Computed values

According to DFT-HSE06, Cs2PbF2Cl2 (space group I4/mmm) has a calculated minimum direct energy gap of 4.447 eV and a hole effective mass m_h* harmonically averaged over directions of 0.696 mₑ.
According to DFT-PBEsol, In5NAs3Sb(11-20) surface (space group R3m) (film thickness 8.4 Å) has a calculated minimum direct energy gap of 0.509 eV.
According to DFT-HSE06, ordered MgSn0.5Si0.5As2(100) surface (space group I-4) (film thickness 15.0 Å) has a calculated minimum direct energy gap of 1.596 eV.
According to HISS, the (110) surface of CsInBr3 (space group Fm-3m) (12.1 Å film) has a calculated minimum direct energy gap of 1.724 eV.
According to MVS, the (010) surface of LaO2 (space group C2/m) (10.2 Å film) has a calculated minimum direct energy gap of 3.192 eV.
At the HSEsol level, Ca2MoO5 (space group C2) shows a calculated minimum direct energy gap of 4.545 eV.
At the HISS level, SbSeCl (space group C2/m) shows a calculated minimum direct energy gap of 2.277 eV and a hole effective mass m_h* harmonically averaged over directions of 0.547 mₑ.
According to EV93, RbZnI3(001) surface (space group C2/m) (film thickness 11.7 Å) has a calculated minimum direct energy gap of 3.702 eV.
At the PBEsol+D3(BJ) level, Cs3Cl2Br(11-20) surface (space group P-3m1) (film thickness 9.9 Å) shows a calculated minimum direct energy gap of 3.924 eV.
At the GLLB-SC level, a 2D slab of ordered Hf0.5Zr0.5SSe (space group Pm) (2L) shows a calculated minimum direct energy gap of 1.547 eV.
At the HISS level, ScBi2AlO6(010) surface (space group P21/c) (film thickness 8.4 Å) shows a calculated minimum direct energy gap of 3.858 eV.
According to HISS+SOC, GaAl2P3 (space group Cmc21) has a calculated minimum direct energy gap of 2.926 eV.
According to SG4, PbFCl-type YSF has a calculated minimum direct energy gap of 1.184 eV.
At the DFT-r2SCAN level, the (010) surface of MgZn2S3 (space group Imm2) (5.8 Å film) shows a calculated minimum direct energy gap of 3.292 eV.
At the DFT-HSE06 level, Na2SrO2(11-20) surface (space group P-3m1) (film thickness 11.2 Å) shows a calculated minimum direct energy gap of 3.076 eV.
At the N12 level, GaB2P3(100) surface (space group Imm2) (film thickness 10.1 Å) shows a calculated minimum direct energy gap of 1.053 eV.
According to DFT-PBEsol, Cu2ZnSiS3Se(010) surface (space group Cm) (film thickness 11.1 Å) has a calculated minimum direct energy gap of 1.569 eV.
At the TASK level, a 2D slab of ordered MgBr0.5I1.5 (space group Pm) (2L) shows a calculated minimum direct energy gap of 5.860 eV.
According to DFT (LDA), KTlSe2(101) surface (space group I4/mcm) (film thickness 13.2 Å) has a calculated minimum direct energy gap of 1.176 eV.
At the HSE12s level, LaBiO2Se(110) surface (space group P21/m) (film thickness 10.3 Å) shows a calculated minimum direct energy gap of 2.838 eV.
At the DFT-HSE06 level, ordered Ge0.75Si0.25(110) surface (space group P21/m) (H-capped slab of thickness 10.1 Å) shows a calculated minimum direct energy gap of 1.994 eV and an excess energy per unit surface area vs. the bulk and free H2 molecules of 0.344 J/m2.
At the rVV10 level, a 2D slab of PbSnS2 (space group P21/c) (layer number N = 1) shows a calculated minimum direct energy gap of 1.526 eV.
According to DFT-HSE06, ordered CdS0.8Te0.2(100) surface (space group I-4m2) (film thickness 4.2 Å) has a calculated minimum direct energy gap of 2.285 eV. Measurements on CdS0.8Te0.2 (alloy, wurtzite, P63mc) find an optical gap of 2.0 eV (film, direct allowed transition, optical transmission).
According to r2SCAN+D3(BJ), a 2D slab of ordered GaSe0.5S0.5 (space group R3m) (layer number N = 1) has a calculated minimum direct energy gap of 2.882 eV.